We ran PET-OMAD-S (machine-learned potential) on ordered Sn₀.₅Si₀.₅O₂ (Pc, no. 7) ((001)-plane biaxial strain: +1.5%) and found that its volume is 17.6 Å³/atom.
When MnFeNi₆ (P4/mmm, no. 123) ((110)-plane biaxial strain: -1.2%) is calculated with GGA-PBE, the volume is 11.1 Å³/atom.
We ran optB86b-vdW on D023 HfAl₃ and found that its volume is 17.0 Å³/atom.
When RuO4 (P-43n) is calculated with rev-vdW-DF2, the volume is 15.3 Å³/atom.
We ran GGA-PBEsol on PbRuP2 (R3m) and found that its volume is 22.0 Å³/atom.
We ran GFN1-xTB (tight binding) on In₆GaAlN₈ (Pm, no. 6) (under an applied pressure of 3 GPa) and found that its volume is 15.6 Å³/atom.
When chalcopyrite LiInTe₂ ((001)-plane biaxial strain: +4.5%) is calculated with GGA-PBEsol, the volume is 33.9 Å³/atom.
We ran PET-OMAD-S (machine-learned potential) on LaZn₃Si₂ (P6/mmm, no. 191) and found that its volume is 17.5 Å³/atom.
We ran PET-MAD-S 1.6 (machine-learned potential) on Ti2Nb3Mo3 (Pmm2) (+1.2% biaxial strain in the (010) plane) and found that its volume is 17.0 Å³/atom.
We ran r²SCAN on ScGe₂BiO₆ (Amm2, no. 38) and found that its volume is 14.4 Å³/atom.
When WPb₂ (P6₂22, no. 180) is calculated with SevenNet-0 (machine-learned potential) (remark: doubtful: it relaxed to a cell whose proportions differ from the given one's by over 8%), the volume is 24.5 Å³/atom.
We ran PET-OMat-S (machine-learned potential) on BaTe₃ (P4̄2₁m, no. 113) (+1.2% uniaxial strain parallel to [100]) and found that its volume is 35.9 Å³/atom.